Computed values

Crystal; Symmetry; Method; Remark; E_form [eV per atom]
NiAlSb; F-43m; SevenNet-l3i5 (machine-learned potential); -; -0.41
Rh₈CoNi; P2/m; DFT (PBEsol); -; 0.03
CoNiCuAl₃; Amm2; BLYP; doubtful: it includes the strain energy of another functional's geometry; -0.31
Sc₄LaBi₃O₁₂; P1; r2SCAN meta-GGA; -; -2.86
Cu₂SiS₃; Cmc2₁; DFT (PBEsol); -; -0.50
Sr₂MgN₆C₆O₆; R-3; LAK; doubtful: it includes the strain energy of another functional's geometry; -1.40
Ga₆AlAs₇; R3m; DFT (PBEsol); -; -0.33
HfNbTi₂C₄; P2/m; HSE06 hybrid DFT; doubtful: it includes the strain energy of another functional's geometry; -0.95
CsRb₃Br₈; Cm; HSE06 hybrid DFT; -; -1.34
K₂CdThTe₄; P2/m; PET-MAD-S 1.6+D3(BJ) (machine-learned potential); -; -1.22
FeRuGa6; Pmn21; r2SCAN+rVV10; -; -0.24
Ag₂ThAu₂Se₄; C2/m; PET-MAD-S 1.6 (machine-learned potential); -; -0.65
Hf₃Si; Pm-3m; PET-OMat-S (machine-learned potential); -; -0.28
Pb₃Hg₃S₄Se₂; P3m1; PET-OMAD-S+D3(BJ) (machine-learned potential); -; -0.23
Zr₃Ir₂CuAl₃; P-62m; DFT-LDA; doubtful: it includes the strain energy of another functional's geometry; -0.76
TiNiSi4; P4/mmm; DFT-LDA; doubtful: it includes the strain energy of another functional's geometry; -0.45
NbCd₃; Pm-3m; AM05; -; 0.10
Mg₄SiGeO₈; F-43m; RPA@r2SCAN; -; -2.87
CsAuAlF₆; C2; DFT (PBEsol); -; -2.43
CuCoPd₂As₂; P-4m2; PET-OMat-S (machine-learned potential); -; -0.19
Cr₂SiMoC₄; P3m1; LAK; doubtful: it includes the strain energy of another functional's geometry; 0.34
Ag₂AuSn₂; P3m1; r2SCAN+SOC; -; 0.06
Zr₃C; R-3c; r2SCAN meta-GGA; -; -0.49
Sr₆AgN; C2/m; MS-B86bl; doubtful: it includes the strain energy of another functional's geometry; -0.17